DFT results

Crystal	Space group	Functional	Hole mass (in the ab plane) [m_e]
trigonal LiMgWF6 (lithium magnesium tungsten fluoride)	P-31c, #163	r2SCAN+U	12